First-principles data

Within r2SCAN+rVV10, BaZnBi2 (P4/nmm) is found to have an interband ε$_{2}$ at 0.5 eV of 15, an interband ε$_{2}$ at 0.75 eV of 5.6, an interband ε$_{2}$ at 1 eV of 2.1, an interband ε$_{2}$ at 1.25 eV of 2.4, an interband ε$_{2}$ at 1.5 eV of 3.4 and an interband ε$_{2}$ at 2 eV of 8.6. Ir (iridium) was studied in r2SCAN meta-GGA, where its volume-specific absorption cross-section σ$_{abs}$/V of a small sphere in H₂O (400–700 nm) equals 7.0 μm²/μm³ and its volume-specific absorption cross-section σ$_{abs}$/V of a small sphere in H₂O (700–1350 nm) equals 1.9 μm²/μm³. Within r2SCAN meta-GGA, Mg2Pd9Sn (P4/mmm) is found to have a maximum ρλ over the transport axes of 13.2 ×10⁻¹⁶ Ω m². Mg$_{3}$Ni$_{8}$In (No. 160) was studied in r2SCAN meta-GGA, where its Drude plasma energy ħΩ_p equals 3.96 eV, its square root of the mean-square Fermi velocity equals 3.01 ×10⁵ m/s, its λ × ρ$_{0}$ equals 10.6 ×10⁻¹⁶ Ω m², its minimum plasma energy ħω_p equals 3.83 eV, its max. plasma freq. equals 4.03 eV and its electrical resistivity times electron mean free path (ρ·λ) for transport along the best axis equals 10.4 ×10⁻¹⁶ Ω m². Within HSE06 hybrid DFT, KPdF$_{5}$ (No. 15) is found to have a calculated minimum direct band gap of 2.79 eV and a calculated band gap with SOC of 2.73 eV. Ca$_{3}$Au$_{4}$Sn$_{2}$ (No. 12) was studied in r2SCAN meta-GGA, where its ε$_{1}$ at 633 nm equals -2.8 and its imaginary part of the dielectric constant at a wavelength of 633 nm equals 16. HfTa$_{2}$Ru (No. 71) was studied in r2SCAN meta-GGA, where its interband ε$_{2}$ at 3 eV equals 22 and its interband ε$_{2}$ at 5 eV equals 12. SmOs$_{4}$B$_{4}$ (No. 86) was studied in r2SCAN meta-GGA, where its total DOS at the Fermi energy calculated with SOC equals 0.68 per eV per atom.